Zn4AlIn3N4O4 (P1) by N12-SX (remark: doubtful: it includes the strain energy of another functional's geometry) => enthalpy of mixing ΔH_mix from the Pca21 end members ZnAlNO and ZnInNO 15.20 meV/atom